DFT results

When cubic MgNi$_6$ZnN$_2$ [#225] is calculated with r2SCAN meta-GGA, the orbital-resolved DOS at E$_F$ for Ni 3d (eV⁻¹ per Ni atom) is 0.64, the orbital-resolved DOS at E$_F$ for Zn 3d (eV⁻¹ per Zn atom) is 0.004 and the orbital-resolved DOS at E$_F$ for N 2p (eV⁻¹ per N atom) is 0.42.